Computed values

At the r2SCAN+rVV10 level, a polar o-phase (Pca21) HfO$_2$ (001) film with 6 layers of metal ions and vacuum on both sides (polar along c, 1×2 in-plane supercell, 2 ion pairs adsorbed (OH⁻ on the positive side, H⁺ on the negative side), 1 substitutional calcium on hafnium sites and 1 oxygen vacancy per 52 Å² supercell, dopants in the cation plane nearest the positive polar surface) (remark: this method missed its lab check) shows a segregation energy from the film's middle (negative if favorable) of -0.560 eV per Ca.